[DD-RSH-CAM with spin-orbit coupling] monoclinic SnLi₂O₃: theoretical bandgap difference (lowest direct − fundamental, DD-RSH-CAM) = 0.10 eV
[DD-RSH-CAM with spin-orbit coupling] β-Ga₂O₃: theoretical bandgap difference (lowest direct − fundamental, DD-RSH-CAM) = 0.00 eV
[DD-RSH-CAM with spin-orbit coupling] rhombohedral Sn₂K₂O₃: theoretical bandgap difference (lowest direct − fundamental, DD-RSH-CAM) = 0.00 eV
[DD-RSH-CAM with spin-orbit coupling] GaInTe₃ in Cc: theoretical bandgap difference (lowest direct − fundamental, DD-RSH-CAM) = 0.07 eV
[DD-RSH-CAM with spin-orbit coupling] Al₂Zn₂S₅ in P2₁: theoretical bandgap difference (lowest direct − fundamental, DD-RSH-CAM) = 0.00 eV
[DD-RSH-CAM with spin-orbit coupling] ordered Mg₀.₂₅Zn₀.₇₅O in Cm: theoretical bandgap difference (lowest direct − fundamental, DD-RSH-CAM) = 0.00 eV
[DD-RSH-CAM with spin-orbit coupling] HgMoO4 in C2/c: theoretical bandgap difference (lowest direct − fundamental, DD-RSH-CAM) = 0.28 eV
[DD-RSH-CAM with spin-orbit coupling] Mg₃TeO₆ in R3: theoretical bandgap difference (lowest direct − fundamental, DD-RSH-CAM) = 0.11 eV
[DD-RSH-CAM with spin-orbit coupling] YHfF7 in P21: theoretical bandgap difference (lowest direct − fundamental, DD-RSH-CAM) = 0.02 eV
[DD-RSH-CAM with spin-orbit coupling] Zn₄SrO₅ in P3m1: theoretical bandgap difference (lowest direct − fundamental, DD-RSH-CAM) = 0.00 eV
[DD-RSH-CAM with spin-orbit coupling] ordered Mg₀.₈Zn₀.₂Se in R3m: theoretical bandgap difference (lowest direct − fundamental, DD-RSH-CAM) = 0.00 eV
[DD-RSH-CAM with spin-orbit coupling] Al₂MgSe₄ in R3̄m: theoretical bandgap difference (lowest direct − fundamental, DD-RSH-CAM) = 0.00 eV